Computed values

At the r2SCAN+rVV10 level, P42/mnm GeO2(110) on P-3m1 Tm2O2S(0001), fit 2 shows a work of separation of 0.537 J/m², a shortest distance across of 2.47 Å and an interface dipole of -0.292 eV.
According to r2SCAN+rVV10, the BaTiSi₃O₉(112̄0)/Ba₂CaWO₆(101) interface has a work of separation of 1.13 J/m², a shortest distance across of 1.64 Å and an interface dipole of 3.09 eV.
According to r2SCAN+rVV10, the LaCu₂(0001)/NbRh₃(100) interface, coincidence cell 4 has a work of separation of 3.83 J/m², a shortest distance across of 2.40 Å and a contact potential of -0.288 eV.
According to r2SCAN+rVV10, the GdSb(100)/Ni₂Si(101) interface has a work of separation of 2.05 J/m², a shortest distance across of 2.42 Å and a contact potential of -0.959 eV.
At the r2SCAN+rVV10 level, the ScPt(110)/NdGaO₃(001) interface (remark: this method failed a lab check: work of separation) shows a work of separation of 2.60 J/m².
At the r2SCAN+rVV10 level, the BeS(110)/Na₃As(101̄1) interface, coincidence cell 3 shows a work of separation of 0.404 J/m², a shortest distance across of 2.18 Å and an interface dipole of 1.47 eV.
According to r2SCAN+rVV10, the Cu₂GeTe₃(010)/hexagonal CdS(112̄0) interface (remark: this method failed a lab check: work of separation) has a work of separation of 0.355 J/m².
According to r2SCAN+rVV10, R-3m SrCN2(11-20) on C2/m Ga2O3(100), fit 2 has a work of separation of 0.817 J/m², a shortest distance across of 2.01 Å and an interface dipole of -1.43 eV.
According to r2SCAN+rVV10, Fm-3m CdO(100) on P42/mnm TiO2(100), fit 2 has a work of separation of 0.411 J/m², a shortest distance across of 2.62 Å and an interface dipole of -0.593 eV.
According to r2SCAN+rVV10, the Li(111)/RuGa₂(001) interface, coincidence cell 2 (remark: this method failed a lab check: work of separation) has a work of separation of 1.98 J/m².
According to r2SCAN+rVV10, the cubic BN(110)/Cu₂GeS₃(010) interface has a work of separation of 1.02 J/m², a shortest distance across of 1.98 Å and an interface dipole of 0.0485 eV.
According to r2SCAN+rVV10, the Ba₅Sb₄(100)/BaSnO₃(100) interface has a work of separation of 1.58 J/m², a shortest distance across of 2.59 Å and an interface dipole of 0.752 eV.
According to r2SCAN+rVV10, the Rb₂TeCl₆(110)/tetragonal BaTiO₃(110) interface has a work of separation of 0.791 J/m², a shortest distance across of 1.89 Å and an interface dipole of 0.179 eV.
According to r2SCAN+rVV10, P4/nmm BaHCl(001) on Pm-3m Ca3PN(100) has a work of separation of 0.493 J/m², a shortest distance across of 2.72 Å and an interface dipole of 0.842 eV.
According to r2SCAN+rVV10, the Ba₂NF(101̄4)/InGaAs₂(001) [zincblende (100)] interface, coincidence cell 2 has a work of separation of 1.22 J/m², a shortest distance across of 1.84 Å and an interface dipole of -2.12 eV.
According to r2SCAN+rVV10, the V₂B₃(111)/SnSe₂(0001) interface (remark: this method failed a lab check: work of separation) has a work of separation of 1.99 J/m².
According to r2SCAN+rVV10, the cubic SrZrO₃(110)/MgTe₂O₅(001) interface has a work of separation of 0.776 J/m², a shortest distance across of 2.08 Å and an interface dipole of -0.0589 eV.
According to r2SCAN+rVV10, the ScAl₃(100)/Cu₂GeTe₃(010) interface has a work of separation of 1.36 J/m², a shortest distance across of 2.44 Å and a contact potential of -0.172 eV.
At the r2SCAN+rVV10 level, the tetragonal HfO₂(100)/Ho₂O₃(110) interface shows a work of separation of 3.36 J/m², a shortest distance across of 2.08 Å and an interface dipole of 1.23 eV.
According to r2SCAN+rVV10, the β-W(110)/MgCu₂(100) interface, coincidence cell 3 has a work of separation of 3.90 J/m², a shortest distance across of 2.45 Å and a contact potential of 0.636 eV.
At the r2SCAN+rVV10 level, the Sn(110)/FeB(210) interface shows a work of separation of 1.73 J/m², a shortest distance across of 2.45 Å and a contact potential of -0.523 eV.
At the r2SCAN+rVV10 level, the hexagonal BN(0001)/RuP₂(010) interface shows a work of separation of 0.337 J/m², a shortest distance across of 3.28 Å and an interface dipole of -0.387 eV.
According to r2SCAN+rVV10, the ZnTe(110)/Bi₂Ti₄O₁₁(201) interface has a work of separation of 0.273 J/m², a shortest distance across of 1.91 Å and an interface dipole of -0.767 eV.
According to r2SCAN+rVV10, the SrBi₂Ta₂O₉(100)/FeP₂(101) interface has a work of separation of 1.81 J/m², a shortest distance across of 1.65 Å and an interface dipole of 0.938 eV.
According to r2SCAN+rVV10, the Ti₂GaC(0001)/Ti₃Al(0001) interface has a work of separation of 4.20 J/m², a shortest distance across of 2.68 Å and a contact potential of 0.219 eV.
At the r2SCAN+rVV10 level, the ThCl₄(001)/Sr₃Ti₂O₇(001) interface shows a work of separation of 0.925 J/m², a shortest distance across of 2.07 Å and an interface dipole of 2.63 eV.
At the r2SCAN+rVV10 level, the BeS(111)B/Al₅C₃N(0001) interface shows a work of separation of 2.10 J/m², a shortest distance across of 1.80 Å and an interface dipole of 1.11 eV.
According to r2SCAN+rVV10, Fm-3m NiSi2(111) on Pc Ag2ZnSiS4(010) (remark: this method failed a lab check: work of separation) has a work of separation of 0.993 J/m².
At the r2SCAN+rVV10 level, the BeSe(110)/CaS(100) interface shows a work of separation of 0.296 J/m², a shortest distance across of 2.12 Å and an interface dipole of 1.07 eV.
According to r2SCAN+rVV10, W(110) on LiYF4(101) (scheelite structure) (remark: this method failed a lab check: a work of adhesion's change between two substrates) has a work of separation of 0.660 J/m², a work of adhesion (at most twice the metal's surface energy) of 0.656 J/m² and a contact angle of 146 degrees.
According to r2SCAN+rVV10, the NdPO₄(011)/CuGaS₂(101) interface has a work of separation of 0.668 J/m², a shortest distance across of 1.94 Å and an interface dipole of -0.731 eV.
At the r2SCAN+rVV10 level, the AlAs(110)/SrSnO₃(001) interface shows a work of separation of 1.89 J/m², a shortest distance across of 1.81 Å and an interface dipole of 1.64 eV.